Computed values

crystal	method	Ti-Cl separation at the saddle point for the dissociating bond [Å]	rigid-slab imaginary frequency at the first-order saddle point, given as a positive number [cm^-1]	q_ads(TS), net Bader charge [e]	ZPVE correction to the forward barrier height [eV]
reaction Ti(N(CH3)2)2Cl* → Ti(N(CH3)2)2* + Cl* on Si-terminated C49-TiSi2(021) (axes a < c < b)	rev-vdW-DF2	2.89	74	-0.35	-0.06